Computed values

Crystal, Symmetry, System, Method, Result, observed
PtNiSe4, P2/m, -, r2SCAN+D3(BJ), density 8.164 g cm⁻³; mean distance to the closest neighbouring atom 2.425 angstrom; lattice constant a 5.034 angstrom; cell length b 3.644 angstrom; unit-cell edge length c 6.317 angstrom; angle between the a and c axes of the conventional cell 90.04 °, -
V2RhGa, P4/mmm, -, r²SCAN, density 8.464 g cm⁻³; mean distance to the closest neighbouring atom 2.566 angstrom; lattice constant a 3.630 angstrom; unit-cell edge length c 4.088 angstrom; Rh-site bond length averaged over the 12 nearest neighbours 2.678 angstrom, -
KRbAsOF5, Imm2, -, r²SCAN, density 3.478 g cm⁻³; mean distance to the closest neighbouring atom 2.018 angstrom; lattice constant a 5.724 angstrom; cell length b 5.837 angstrom; unit-cell edge length c 8.874 angstrom; avg. distance from Rb to its 12 NNs 2.995 angstrom, -
ordered Zn2NBr0.5I0.5, R-3m, -, r²SCAN, density 6.605 g cm⁻³; mean distance to the closest neighbouring atom 2.364 angstrom; lattice constant a 3.410 angstrom; unit-cell edge length c 37.17 angstrom; Zn-site bond length averaged over the 3 nearest neighbours 2.177 angstrom, -
B1 barium telluride, -, ε_biax = -1.5% in the (001) plane, r²SCAN, density 5.130 g cm⁻³; mean distance to the closest neighbouring atom 3.478 angstrom; minimum first-shell distance around Ba 3.478 angstrom; distance from Ba to its farthest first-shell neighbor 3.545 angstrom; out-of-plane strain ε⊥ for the (001) orientation 0.399 %, unstrained BaTe (Fm-3m): density = 5.13 g/cm³ (298 K)
SnMoS4, Pm, -, r2SCAN+D3(BJ), density 4.623 g cm⁻³; mean distance to the closest neighbouring atom 2.444 angstrom; lattice constant a 6.183 angstrom; cell length b 3.369 angstrom; unit-cell edge length c 6.283 angstrom; angle between the a and c axes of the conventional cell 109.8 °, -
ordered In0.6Ga0.2Al0.2As, Cm, -, r²SCAN, density 5.198 g cm⁻³; mean distance to the closest neighbouring atom 2.514 angstrom; lattice constant a 21.77 angstrom; cell length b 4.187 angstrom; unit-cell edge length c 5.944 angstrom; angle between the a and c axes of the conventional cell 105.8 °, -
CuZrGe, I4/mmm, -, r²SCAN, density 7.712 g cm⁻³; mean distance to the closest neighbouring atom 2.617 angstrom; lattice constant a 3.802 angstrom; unit-cell edge length c 13.55 angstrom; Zr-site bond length averaged over the 9 nearest neighbours 2.852 angstrom, -
Cu4Si, Im-3m, -, r²SCAN, density 6.345 g cm⁻³; mean distance to the closest neighbouring atom 2.289 angstrom; lattice constant a 5.287 angstrom; Cu-site bond length averaged over the 2 nearest neighbours 2.289 angstrom, Cu4Si (phase not stated): density = 7.53 g/cm³
Cd2GaPN4, Pmn21, -, r²SCAN, density 6.429 g cm⁻³; mean distance to the closest neighbouring atom 1.833 angstrom; lattice constant a 6.172 angstrom; cell length b 5.972 angstrom; unit-cell edge length c 5.347 angstrom; Ga-site bond length averaged over the 4 nearest neighbours 1.961 angstrom, -
In2Al2P3As, Cmm2, -, HSE06, density 3.981 g cm⁻³; mean distance to the closest neighbouring atom 2.440 angstrom; lattice constant a 8.086 angstrom; cell length b 8.114 angstrom; unit-cell edge length c 5.740 angstrom; avg. distance from Al to its 4 NNs 2.412 angstrom, -
Ba2BeN2, I4/mmm, -, r²SCAN, density 5.062 g cm⁻³; mean distance to the closest neighbouring atom 2.006 angstrom; lattice constant a 4.104 angstrom; unit-cell edge length c 12.14 angstrom; Ba-site bond length averaged over the 5 nearest neighbours 2.873 angstrom, -
Nb4VCN4, P-6m2, -, r²SCAN, density 7.726 g cm⁻³; mean distance to the closest neighbouring atom 2.185 angstrom; lattice constant a 2.938 angstrom; unit-cell edge length c 14.11 angstrom; V-site bond length averaged over the 6 nearest neighbours 2.131 angstrom, -
Gd3CuAg2O6, C2/m, -, GGA-PBEsol, density 7.120 g cm⁻³; mean distance to the closest neighbouring atom 2.030 angstrom; lattice constant a 6.199 angstrom; cell length b 10.71 angstrom; unit-cell edge length c 6.294 angstrom; angle between the a and c axes of the conventional cell 109.0 °, -
rock-salt MgS, Fm-3m, -, GGA-PBEsol, density 2.690 g cm⁻³; mean distance to the closest neighbouring atom 2.591 angstrom; lattice constant a 5.182 angstrom; Mg-site bond length averaged over the 6 nearest neighbours 2.591 angstrom, "density = 2.68 g/cm³ (cubic, theoretical density), a = 5.2 Å (cubic, 298 K)"
BaMgZnSe3, Cmcm, -, r²SCAN, density 5.083 g cm⁻³; mean distance to the closest neighbouring atom 2.640 angstrom; lattice constant a 4.136 angstrom; cell length b 14.07 angstrom; unit-cell edge length c 10.42 angstrom; avg. distance from Mg to its 6 NNs 2.797 angstrom, -
ordered FrRbAg2Te1.5Se0.5, Cm, -, r²SCAN, density 5.881 g cm⁻³; mean distance to the closest neighbouring atom 3.071 angstrom; lattice constant a 23.12 angstrom; cell length b 4.778 angstrom; unit-cell edge length c 8.267 angstrom; angle between the a and c axes of the conventional cell 110.9 °, -
CuAlSn, F-43m, -, r²SCAN, density 6.247 g cm⁻³; mean distance to the closest neighbouring atom 2.624 angstrom; lattice constant a 6.059 angstrom; Cu-site bond length averaged over the 8 nearest neighbours 2.624 angstrom, -
Ta4W3, I4/mmm, -, GGA-PBEsol, density 18.15 g cm⁻³; mean distance to the closest neighbouring atom 2.771 angstrom; lattice constant a 3.216 angstrom; unit-cell edge length c 22.57 angstrom; W-site bond length averaged over the 8 nearest neighbours 2.777 angstrom, -
MoNbAl2, P4/mmm, -, r²SCAN, density 6.335 g cm⁻³; mean distance to the closest neighbouring atom 2.757 angstrom; lattice constant a 3.900 angstrom; unit-cell edge length c 4.185 angstrom; Mo-site bond length averaged over the 12 nearest neighbours 2.826 angstrom, -
BiRhCl6, C2, -, r2SCAN+D3(BJ), density 4.086 g cm⁻³; mean distance to the closest neighbouring atom 2.401 angstrom; lattice constant a 6.510 angstrom; cell length b 11.31 angstrom; unit-cell edge length c 6.186 angstrom; angle between the a and c axes of the conventional cell 110.6 °, -
Mg5ZnTe6, P31m, -, GGA-PBEsol, density 4.059 g cm⁻³; mean distance to the closest neighbouring atom 2.722 angstrom; lattice constant a 7.820 angstrom; unit-cell edge length c 7.358 angstrom; avg. distance from Zn to its 4 NNs 2.646 angstrom; avg. distance from Mg to its 4 NNs 2.788 angstrom, -
W3VN4, Pm, -, r²SCAN, density 11.89 g cm⁻³; mean distance to the closest neighbouring atom 1.952 angstrom; lattice constant a 5.386 angstrom; cell length b 3.022 angstrom; unit-cell edge length c 5.666 angstrom; angle between the a and c axes of the conventional cell 94.46 °, -
Ca2AlTaO6, R-3, -, r²SCAN, density 5.742 g cm⁻³; mean distance to the closest neighbouring atom 2.001 angstrom; lattice constant a 5.408 angstrom; unit-cell edge length c 13.16 angstrom; Al-site bond length averaged over the 6 nearest neighbours 1.903 angstrom, -
Yb4Sb2O, I4/mmm, -, GGA-PBEsol, density 9.521 g cm⁻³; mean distance to the closest neighbouring atom 2.610 angstrom; lattice constant a 4.587 angstrom; unit-cell edge length c 15.78 angstrom, -
HfSnO4, Pmn21, -, r²SCAN, density 9.814 g cm⁻³; mean distance to the closest neighbouring atom 2.098 angstrom; lattice constant a 3.355 angstrom; cell length b 5.531 angstrom; unit-cell edge length c 6.586 angstrom; Sn-site bond length averaged over the 9 nearest neighbours 2.349 angstrom, -
HfRuVN3, Imm2, -, GGA-PBEsol, density 9.791 g cm⁻³; mean distance to the closest neighbouring atom 2.041 angstrom; lattice constant a 3.120 angstrom; cell length b 3.999 angstrom; unit-cell edge length c 10.13 angstrom; Ru-site bond length averaged over the 6 nearest neighbours 2.273 angstrom, -
CaZnBr2, R-3m, -, r²SCAN, density 2.951 g cm⁻³; mean distance to the closest neighbouring atom 3.195 angstrom; lattice constant a 4.211 angstrom; Zn-site bond length averaged over the 12 nearest neighbours 4.148 angstrom, -
VPdGa, P-62m, -, r²SCAN, density 8.523 g cm⁻³; mean distance to the closest neighbouring atom 2.635 angstrom; lattice constant a 7.349 angstrom; unit-cell edge length c 2.838 angstrom; Pd-site bond length averaged over the 11 nearest neighbours 2.699 angstrom, -
AuHg2BSe2S2, Pmn21, -, GGA-PBEsol, density 7.934 g cm⁻³; mean distance to the closest neighbouring atom 2.171 angstrom; lattice constant a 7.908 angstrom; cell length b 6.605 angstrom; unit-cell edge length c 6.660 angstrom; Au-site bond length averaged over the 4 nearest neighbours 2.627 angstrom, -
VMoN, P4/nmm, -, r²SCAN, density 8.087 g cm⁻³; mean distance to the closest neighbouring atom 2.061 angstrom; lattice constant a 2.902 angstrom; unit-cell edge length c 7.843 angstrom; V-site bond length averaged over the 5 nearest neighbours 2.071 angstrom, -
PdSiS3, C2/m, -, r2SCAN+rVV10, density 3.696 g cm⁻³; mean distance to the closest neighbouring atom 2.179 angstrom; lattice constant a 14.01 angstrom; cell length b 3.403 angstrom; unit-cell edge length c 9.082 angstrom; angle between the a and c axes of the conventional cell 106.8 °, -